According to DFT (r2SCAN), tetragonal YMg$_{4}$In$_{2}$ intermetallic [P4$_{2}$/mnm, #136] has a density of electronic states at ε$_{F}$ of 0.47 per eV per atom.
According to DFT (r2SCAN), orthorhombic Sc$_{5}$NiPd$_{2}$ intermetallic [Pbam, #55] has a density of electronic states at ε$_{F}$ of 0.83 per eV per atom.
At the DFT (r2SCAN) level, orthorhombic Mg$_{6}$Ni$_{2}$Ga intermetallic [Immm, #71] shows a density of electronic states at ε$_{F}$ of 0.44 per eV per atom.
At the r2SCAN+rVV10 level, monoclinic palladium platinum selenide Pd$_{2}$PtSe$_{6}$ [C2/m, #12] shows a density of electronic states at ε$_{F}$ of 0.11 per eV per atom.